fcc La (#225), r2SCAN structure; DFT-r2SCAN (remark: the structure isn't fully relaxed; the lattice has imaginary phonons at 295 K in one or more functionals); mean Fermi velocity: 4.83 ×10⁵ m/s
Ni2AuSn4 (R-3m), r2SCAN structure; DFT-HSE06; mean Fermi velocity: 10.8 ×10⁵ m/s
Ta5Sb4 (#87), r2SCAN structure; DFT-r2SCAN; mean Fermi velocity: 4.33 ×10⁵ m/s
SrAl2H2 (#164), r2SCAN structure; DFT-HSE06 (remark: its Fermi surface is small, so slight doping could change this greatly); mean Fermi velocity: 4.84 ×10⁵ m/s
D024 HfPt3 (#194), r2SCAN structure; DFT-r2SCAN; mean Fermi velocity: 6.09 ×10⁵ m/s
CrB4 (Pnnm), r2SCAN structure, axes c < a < b; LAK; mean Fermi velocity: 4.64 ×10⁵ m/s
VRh3 (#221), r2SCAN structure; DFT-HSE06; mean Fermi velocity: 7.19 ×10⁵ m/s
Ba3Ge5 (Cmcm), r2SCAN structure, axes b < a < c; LAK; mean Fermi velocity: 3.63 ×10⁵ m/s
NbPS (#71), r2SCAN structure, axes a < b < c; DFT-PBEsol; mean Fermi velocity: 3.13 ×10⁵ m/s
NbAu2 (#191), r2SCAN structure; DFT-HSE06 (remark: the lattice has imaginary phonons at 295 K in one or more functionals); mean Fermi velocity: 8.98 ×10⁵ m/s
FeB-type YPt (#62), r2SCAN structure, axes b < c < a; DFT-HSE06; mean Fermi velocity: 5.64 ×10⁵ m/s
YPtSn (Pnma), r2SCAN structure, axes b < a < c; r2SCAN with spin–orbit coupling; mean Fermi velocity: 5.34 ×10⁵ m/s
Mg2Ir5BeB2 (#127), r2SCAN structure; r2SCAN with spin–orbit coupling; mean Fermi velocity: 5.65 ×10⁵ m/s
Pd2In3 (#164), r2SCAN structure; DFT-PBEsol; mean Fermi velocity: 9.42 ×10⁵ m/s
Ti6O (#162), r2SCAN structure; LAK; mean Fermi velocity: 2.77 ×10⁵ m/s
LuAuAl (P-62m), r2SCAN structure; DFT-r2SCAN; mean Fermi velocity: 5.44 ×10⁵ m/s